DFT results

At the PET-OMAD-S (machine-learned potential) level, Hf4 Mo1 Pd3 [No. 123] shows a lowest q = 0 optical phonon frequency ν_opt (minus sign if imaginary) of 48.87 cm^-1.

At the SevenNet-l3i5 (machine-learned potential) level, Hf4 N5 Nb1 [No. 87] shows a lowest q = 0 optical phonon frequency ν_opt (minus sign if imaginary) of 106.9 cm^-1.